{"compound": "PdIn2", "space_group": "Fm-3m", "method": "r2SCAN+rVV10", "formation enthalpy [eV per atom]": -0.5}
{"compound": "Ba3 Bi1 N1", "space_group": "P6₃/mmc, no. 194", "method": "r2SCAN+rVV10", "formation enthalpy [eV per atom]": -1.1}
{"compound": "Ge1 Li1 Sb1 Te3", "space_group": "Imm2, no. 44", "method": "r2SCAN+rVV10", "formation enthalpy [eV per atom]": -0.3}
{"compound": "Al2 Ca3 O12 Si3", "space_group": "Ia3̄d, no. 230", "method": "DFT-HSE06", "formation enthalpy [eV per atom]": -3.1, "experimental value": "formation enthalpy -6632.9 kJ/mol (grossular, 298 K)"}
{"compound": "Al24 Co1 O48 Y7", "space_group": "C2, no. 5", "method": "DFT-r2SCAN", "formation enthalpy [eV per atom]": -3.3}
{"compound": "Zn4MnTe4S", "space_group": "I-4", "method": "r2SCAN+rVV10", "formation enthalpy [eV per atom]": -0.6}
{"compound": "CoAs", "space_group": "Pnma", "method": "DFT-PBEsol", "formation enthalpy [eV per atom]": -0.4, "experimental value": "formation enthalpy -40.6 kJ/mol, or -0.21 eV/atom (298.15 K)"}
{"compound": "In1 Ir1 O4", "space_group": "P2/c, no. 13", "method": "DFT-r2SCAN", "formation enthalpy [eV per atom]": -1.2}